DFT results

- intermediate in the aqueous cleavage of the As-O bond of As(OH)2-OAs(OH)2 (a cluster model of the native oxide of a III-V compound of As) by acid hydrolysis with H3O⁺, 3 further explicit waters, etchant at 1 mol/L, associative path; at this point: adduct: ωB97M-V/SMD//B3LYP-D4 Wiberg index of the scissile As–O bond to the leaving group 0.32, partial charge on the central As from IAO population analysis 1.41 e, IAO-derived partial atomic charge on the O being displaced -0.78 e